First-principles data

Compound  Case  Method  Remark  Quadrupole coupling eQVzz/h of ²⁷Al [MHz]  Field-gradient asymmetry η
wurtzite AlN  (V_N + Ca_Al) complex, charge +1, spin 1/2, about Cs symmetry, nucleus: Al with 4 N at 1.87 to 1.93 Å, 2.97 Å from the atom with the most spin, mean of 2 alike  HSE06 hybrid DFT  the sign means little, as η is near 1  3.50  0.96